## aluminum at the coincidence-lattice interface of rhodium (111) with the nitrogen-terminated (111) face of TiN, Γ = 1/1.00 atoms/nm², 16:13 interface supercell, twisted by 13.9°, TiN lattice strained -0.4% and -0.4%
r2SCAN meta-GGA results
remark: not checked against measurements; an idealized interface, with no sites tried inside the TiN; the host has moments that may be an artifact
free-surface segregation energy from a substitutional site in bulk Rh (negative if bound) (solute on the Rh fracture surface): -0.34 eV

## HfF<sub>4</sub>(100) surface, ligand transfer F* + SiCl4 → Cl* + SiFCl3, which hands Cl to a top Hf atom (originally bonded to 6 F), 1.52 nm² surface cell
r2SCAN+rVV10 results
Cl-Hf distance at the transition state (a bond that the reaction forms): 2.55 Å
Si-F distance at the transition state (a bond that the reaction forms): 1.94 Å
Si-Cl distance at the transition state (a bond that the reaction breaks): 2.32 Å
F-Hf distance at the transition state (a bond that the reaction breaks): 2.07 Å
lower bound on the transition state's imaginary frequency: 84 cm-1

## cyclo[CH2CH2CH2CHCHCH] adsorbed on Mo/Si-terminated tetragonal MoSi2(110)
rev-vdW-DF2 results
shortest bond from adsorbate C to surface Si: 1.96 Å
shortest bond from adsorbate C to surface Mo: 2.23 Å
shortest bond from adsorbate H to surface Mo: 2.05 Å
longest C-C bond length within the adsorbate: 1.53 Å
C-H bond length within the adsorbate: 1.16 Å

## H at an interstitial site in amorphous InGaZnO<sub>4</sub> formed by cooling at 3 K/ps, Fermi level at the conduction band edge, relative to ½H<sub>2</sub>
DD-PBE0 results
remark: a learned potential made the glass; not checked against measurements
standard deviation over sites of the formation energy (charge +1): 0.18 eV
standard deviation over sites of the formation energy (charge -1, counting only the hydride at -1): 0.27 eV

## bare Mo(110), Cl atom (bonded to Mo, and to 3 Mo of the surface) of intact adsorbed MoO2Cl2, coverage 0.89 per nm²
r2SCAN ΔSCF on r2SCAN+rVV10 geometries results
remark: its lab check passed, but had no case like this; partly dissociated, with a bond stretched by over 18%; at best metastable, as a reacted form is lower
core-level Cl 2p3/2 binding energy (from the Fermi level, calibrated to one measured line): 199.50 eV

## Mo2N [I41/amd]
PBEsol + non-self-consistent spin-orbit coupling on rescaled r2SCAN geometries results
remark: not checked against measurements
bulk ballistic conductance per area at 300 K (along [010]): 0.941 ×10¹⁵ S/m²

## TiN(001)/amorphous HfO<sub>2</sub>/TiN(001) with an excess of 5.2 O atoms nm⁻², N atom (bonded to 5 Ti at 2.10 to 2.20 Å and 1 Hf at 2.66 Å; in the electrode's outer plane) in a stack
r2SCAN ΔSCF results
remark: atoms' shifts narrowly missed their lab check; one small model of the interface; the stack has a lower, rebuilt form
core-level N 1s binding energy (from the Fermi level, calibrated to one measured line): 396.58 eV
core-level N 1s binding-energy shift (relative to the mean line inside the electrode): -0.70 eV

## Si<sub>32</sub>P<sub>4</sub>O<sub>74</sub> supercell representing PSG with Si/P = 8, reaction Si-O + HF → Si-F + H-O of one molecule with one Si-O bond, for one 1.62 Å Si–O bond chosen for its low-energy transition state, attacked Si coordinated by 4 O, leaving O by 2 Si, Si–O–Si angle 132°
PBE0-D3(BJ) on r2SCAN+rVV10 geometries results
remark: barely checked against measurements; the glass is a bond-switching model; probably about 0.2 eV too low, to judge by coupled cluster on molecules
transition-state energy (relative to the free gas and the empty glass): 0.60 eV
activation barrier (from the molecule's lowest state beside the bond): 1.14 eV

## N2 adsorbed on Ir(111) precovered with 7.8 NH per nm², 1.03 nm² cell
rev-vdW-DF2 results
remark: this method missed its lab check on clean surfaces; the layer rearranges into a higher form than its reference, and a lower one may exist
adsorption energy (negative if bound): -0.44 eV
change in adsorption energy from the clean surface (positive if weaker): 0.18 eV

## clean In<sub>2</sub>O<sub>3</sub>(111) slab with the bixbyite structure, reaction In(OiPr)3* + 3 H* (on O) → In vacancy holding 3 H + In(OiPr)3(g) at a top In atom (originally bonded to 5 O), 1.78 nm² surface cell
r2SCAN+rVV10 results
remark: not checked against measurements; a state may be metastable
desorption energy of the etch product: 4.59 eV

## hydroxylated m-ZrO<sub>2</sub>(-111) surface (4.5 bridging OH/nm²), reaction O-H* + Hf(OtBu)4 → O-Hf(OtBu)3* + tBuOH (Hf(OtBu)4 = tetrakis(tert-butoxo)hafnium), 1.33 nm² supercell
ωB97M-V//r2SCAN+rVV10 results
remark: not checked against measurements
reaction energy (from the separated reactants to the adsorbed products): -2.34 eV
reaction energy (from the separated reactants to the separated products): -1.73 eV
reaction energy (from the separated reactants to the separated products, with the surface annealed): -1.94 eV
desorption energy of the gaseous product: 0.61 eV

## α-cristobalite SiO<sub>2</sub> (101) with silanol number α<sub>OH</sub> = 4.9 nm⁻² (single silanols), O atom (in C4H9AlO; bonded to C and Al; accepting an H bond from O) of the adsorbed product of the step O-AlMe(OiPr)* + H → O-Al(OiPr)(CH2)* + H2 (earlier: AlMe2(OiPr) monomer binds at O-H and loses Me as CH4), surface coverage 0.61 nm⁻²
PBEsol ΔSCF on r2SCAN+rVV10 geometries results
remark: not checked against measurements; the product may have lower forms
core-level O 1s binding-energy shift (relative to O bonded to C and Al in gaseous AlMe2(OiPr)): -0.01 eV

## Mo native oxide, modeled as a-MoO<sub>3</sub> with 4.1 OH/nm², tricarbonyl(cycloheptatriene)molybdenum adsorbed, 1.46 nm² supercell
transition-state theory on HSE06-D3(BJ)//r2SCAN+rVV10 results
remark: not checked against measurements; an electron probably moves on adsorption; one patch of a glass that a learned potential made
Arrhenius activation energy of molecular desorption (250 °C): 0.91 eV
log10 of the rate constant of molecular desorption in s⁻¹ (150 °C): 7.4
log10 of the rate constant of molecular desorption in s⁻¹ (250 °C): 9.5
log10 of the rate constant of molecular desorption in s⁻¹ (350 °C): 10.9
log10 of the rate constant of molecular desorption in s⁻¹ (450 °C): 11.8

## amorphous indium-gallium oxide (1:1 In:Ga), In atom (neighbours O at 2.14, 2.17, 2.18, 2.24, 2.27 and 2.37 Å; nearest metal Ga at 2.99 Å; 3.95 Å from the defect) at an O vacancy (charge +1; the missing O was bonded to 2 In and 1 Ga; nearest metals In at 2.1 Å, In at 2.3 Å, Ga at 3.3 Å, In at 3.4 Å and In at 3.6 Å)
LAK on r2SCAN geometries results
remark: a learned potential made the glass; it may ionize in a larger cell; this form is never the stable one in HSE06
net s spin on the atom (in its PAW sphere): 0.004 electrons
net p spin on the atom (in its PAW sphere): 0.000 electrons
net d spin on the atom (in its PAW sphere): 0.000 electrons

## conversion of In(OH)<sub>2</sub>(OIn(OH)<sub>2</sub>(H<sub>2</sub>O))(H<sub>2</sub>O) into InBr(OH)<sub>2</sub>(H<sub>2</sub>O) and In(OH)<sub>3</sub>(H<sub>2</sub>O) by reaction with HBr in water, 1 M in pure H2O, no dissociation, no explicit solvent waters
ωB97M-V/C-PCM//B3LYP-D4 results
remark: checked against only a few measurements
Gibbs energy of reaction at 25 °C: -63.8 kJ/mol

## rocksalt-structured Al<sub>0.75</sub>Sc<sub>0.25</sub>N with substitutional Ge (12.5% of cation sites) and charge-compensating cation vacancies (4.17% of cation sites), fully relaxed, single Al<sub>28</sub>Sc<sub>12</sub>Ge<sub>6</sub>N<sub>48</sub> SQS
r2SCAN+rVV10 results
remark: this method missed its lab check
energy relative to the wurtzite phase: 182.0 meV per formula unit